| Crystal | Symmetry | Functional | Result |
|---|---|---|---|
| Sr-Rh-Zn compound SrRhZn | P4/nmm | DFT (r2SCAN) | ε″ (interband, 0.5 eV) 17; ε″ (interband, 0.75 eV) 20; ε″ (interband, 1 eV) 17; ε″ (interband, 1.25 eV) 17; ε″ (interband, 1.5 eV) 14; ε″ (interband, 2 eV) 13 |
| Tb-Au-Ga compound Tb$_{3}$Au$_{3}$Ga$_{8}$ | Immm | DFT (r2SCAN) | partial DOS of Tb 5d states at E$_{F}$ per eV and Tb atom 0.47; partial DOS of Au 5d states at E$_{F}$ per eV and Au atom 0.084; partial DOS of Ga 4s states at E$_{F}$ per eV and Ga atom 0.041; partial DOS of Ga 4p states at E$_{F}$ per eV and Ga atom 0.11 |
| Sr-Ca-Ir-Zn compound SrCaIrZn | R3m | r2SCAN+rVV10 | density of states at the Fermi level 0.77 per eV per atom |
| Cs2LiF3 | C2/m | DFT (r2SCAN) | formation energy -2.96 eV/atom |